First-principles data

Crystal, System, Functional, Remark, log10 of the uptake selectivity for W(110) over Si₃N₄ (ratio of rates) at 150 °C, log10 of the uptake selectivity for W(110) over Si₃N₄ (ratio of rates) at 250 °C, log10 of the uptake selectivity for W(110) over Si₃N₄ (ratio of rates) at 350 °C
clean W(110) vs. a-Si₃N₄ bearing 4.3 NH₂/nm² and 4.3 NH/nm², "initial uptake of methoxo(methyl)bis(methylcyclopentadienyl)hafnium after the inhibitor (dimethylamino)trimethylsilane (100 Pa; a full layer wherever it stays), precursor at 10 Pa", transition-state theory on optB88-vdW//r2SCAN+rVV10 (no better than guessing on published processes), "r2SCAN+rVV10 missed its lab check on sticking probabilities; first steps on ideal surfaces, not a film's selectivity; one patch of a glass that a learned potential made; the slab has a lower form; this approach missed its lab check on selectivity; uptake on W(110) is rough", -4.5, -3.5, -2.8